{"formula": "Cd3Zn4SSe6", "sg": "Cm", "case": "+1.5% uniaxial strain along [010], other dimensions held", "xc": "r2SCAN", "mean electron effective mass [m_e]": 0.12}
{"formula": "UPb3", "sg": "P4/mmm", "xc": "PBEsol", "net magnetic moment [μB/atom]": 0.00}